Calculated properties

| Formula | System | Functional | Remark | Result |
|---|---|---|---|---|
| Al(CH3)2(ads) on (Al,Rh)-terminated RhAl(110) with CH2CHCH2(ads) already present at 3.0 nm⁻² | slab cell with a surface area of 1.01 nm² | RPBE//rev-vdW-DF2 | the same calculation in rev-vdW-DF2 missed its lab check on clean surfaces | formation energy relative to Al(s), CH4(g) and H2(g) 0.79 eV; shift in adsorption energy vs. the clean surface (positive if weaker) 0.17 eV |
| interstitial fluorine in low-density amorphous InGaZnO4 (4.75 g/cm³) | site where it relaxes to a fluoride ion in charge state -1, F coordinated to two In atoms at 2.14 and 2.22 Å, E_F at the CBM, relative to ½F2 | r2SCAN | a learned potential made the glass; not checked against measurements; one site in one model | formation energy in charge state -1 -3.37 eV |
| NH2NH adsorbed on the (111) face of rhodium already covered with 1.3 cyclopentadienyl ligands per square nanometer | slab cell with a surface area of 1.57 nm² | RPBE//rev-vdW-DF2 | the same calculation in rev-vdW-DF2 missed its lab check on clean surfaces | energy of formation from NH3(g) and H2(g) 1.77 eV |
| CH3N(CH)CH2* on Al-terminated Ni2Al3(10-11) | - | RPBE//rev-vdW-DF2 | the same calculation in rev-vdW-DF2 missed its lab check | formation energy taking CH4(g), NH3(g) and H2(g) as reference states 3.50 eV |
| H_i near the a-Al2O3/a-SiO2 interface | d = 3.6 Å from interface 1 into a-SiO2, bonding: 1 O (q = +1), 1 Si (q = -1), E_F = VBM of a-Al2O3, reference: molecular H2 | HISS | one site in one model; its depth differs with its charge; not checked against measurements | defect formation energy in charge state +1 -3.79 eV; defect formation energy in charge state -1 5.32 eV |
| HCO adsorbed on Ru(0001) with a precoverage of 2.9 PF3 nm⁻² | slab cell with a surface area of 1.02 nm² | rev-vdW-DF2 | this method missed its lab check on clean surfaces | formation energy taking CH4(g), H2O(g) and H2(g) as reference states 1.14 eV |
| H_i in the interface region of Al2O3 on As-terminated GaAs(001) | 2.4 Å into the GaAs from interface 2, the lower As-terminated (001) face of GaAs against Al2O3, bonded to 1 As at charge +1, bonded to 1 Ga at charge -1, Fermi level at the VBM of GaAs, against H2 molecules | HSE06 | one site in one model; its depth differs with its charge; not checked against measurements | defect formation energy in charge state +1 -0.24 eV; defect formation energy in charge state -1 1.92 eV |
| O vacancy near the interface of a-Al2O3 on ML MoS2 | 2.1 Å deep in amorphous Al2O3 from interface 1, site coordinated to 3 Al, E_F = 0 measured from the VBM of 1L MoS2, molecular O2 reference | r2SCAN+rVV10 | one site in one model; not converged with the cell's size; not checked against measurements | defect formation energy in charge state +1 5.18 eV; defect formation energy in charge state 0 6.60 eV |
| O vacancy in amorphous In–Al–Zn–O with a cation ratio In:Al:Zn of 3:1:2 | 5-site average, 3 In + 1 Zn around O, E_F = E_CBM, chemical potential from ½O2 | HSE06 | a learned potential made the glass; not checked against measurements; some of its traps are shallow in r2SCAN, and may ionise in a larger cell | formation energy in charge state 0 3.34 eV |
| atomic Al adsorbed on Al/Sc-terminated Al3Sc(111) precovered with 15.3 Al per nm² | slab cell with a surface area of 2.03 nm² | r2SCAN+rVV10//rev-vdW-DF2 | the same calculation in rev-vdW-DF2 missed its lab check on clean surfaces; an adsorbed state may be short-lived | formation energy, Al(s) reference 0.51 eV |
| interstitial H near the interface of Hf0.5Zr0.5O2/SiO2 on Si(001) | 1.3 Å into the amorphous SiO2 from interface 1, the upper (001) face of Si against SiO2, bonded to 1 Si at charge +1, bonded to 1 Si at charge -1, Fermi level at the VBM of Si, against H2 molecules | HSE06 | one site in one model; its rebonding leaves an atom further out short of a bond; not converged with the cell's size; not checked against measurements | defect formation energy in charge state +1 0.86 eV |
| O_i near the a-ZrO2/a-Al2O3 interface | depth of 3.2 Å in amorphous ZrO2 from interface 2, 2 O neighbor(s) in charge state +2, 3 Zr neighbor(s) in charge state -2, E_F = E_VBM of a-ZrO2, referenced to molecular O2 | r2SCAN | one site in one model; the defect moves or rebonds away from this site; its depth differs with its charge; not checked against measurements | defect formation energy in charge state -1 1.77 eV |
| V_O in a-In-W-O (In:W = 5:1) | averaged over sites, E_F = CBM, ½O2 reference | HSE06 | a learned potential made the glass; not checked against measurements; single trapped electrons weren't searched, and may be lower in hybrids | formation energy in charge state +2 3.34 eV |
| an interstitial O2 molecule in amorphous In-Zn oxide (In:Zn = 1:5) | at a site beside a void where it rests at charge 0 as a triplet O2 molecule, with O bonded to Zn at 2.26 Å, and O bonded to Zn at 2.24 Å, Fermi level at the conduction band minimum, against O2 gas | r2SCAN | a learned potential made the glass; not checked against measurements, and a related check on crystals missed; without dispersion; one site in one model | formation energy in charge state -1 0.10 eV |
| oxygen interstitial (O_i) in amorphous Ga-Zn oxide with Ga:Zn = 2:1 | at a site where it rests at charge 0 as a peroxide ion, with O bonded to Ga at 1.95 Å, Zn at 2.03 Å, Ga at 2.03 Å, and O bonded to Ga at 1.99 Å, Zn at 2.22 Å, Fermi level at the conduction band minimum, against ½O2 | HISS | a learned potential made the glass; not checked against measurements, and a related check on crystals missed; one site in one model; includes a lasting rearrangement of the glass | formation energy in charge state -2 -3.14 eV |
| interstitially incorporated Na close to where the SiO2 film meets the Si(001) substrate in model 2 | 0.3 Å into the amorphous SiO2 from interface 1, bonded to 5 O at charge +1, Fermi level at the VBM of Si, against bcc Na | HSE06 | one site in one model; a hybrid's energy for a metal is a doubtful reference; not checked against measurements | defect formation energy in charge state +1 -1.96 eV |